Simulation summary

Formula & System & Functional & Remark & Result \\
\hline
the reaction CCH2CH2CCCH2CHC* + O* → CCH2CH2CCCHCHC* + OH* on Ru(0001) & - & RPBE//rev-vdW-DF2 & not checked against measurements & reaction energy E_rxn, non-interacting separate adsorbates 0.65 eV \\
bare Mo(110) & reaction BuPO3H2 → PC4H11O2* + O* (BuPO3H2 = butylphosphonic acid), 1.12 nm² cell & RPBE//r2SCAN+rVV10 & not checked against measurements & energy of the adsorbed products relative to the separated reactants, with surface annealing -1.59 eV \\